{"formula": "low-density amorphous InGaZnO4 (4.75 g/cm³)", "case": "O atom (bonded to 2 In and 1 Ga; 3.32 Å from the defect) at an O vacancy holding one H (charge -1; as H on metal; the missing O was bonded to 3 In; nearest metals In at 2.0 Å, In at 2.2 Å, In at 2.3 Å, Ga at 3.2 Å and Zn at 3.6 Å)", "xc": "r²SCAN", "remark": "not checked against measurements; a learned potential made the glass; it may ionize in a larger cell; metals trap two of the electrons, and in HSE06 such forms are almost never as stable as charge +1; without the cell's charged background, about 0.2 eV higher per unit of positive charge; with the core hole its sign may differ", "O 1s binding energy shift in the initial-state approximation, relative to the O mean in the pristine film [eV]": 0.09, "defect-induced initial-state shift in the O 1s binding energy of the same atom [eV]": 0.01}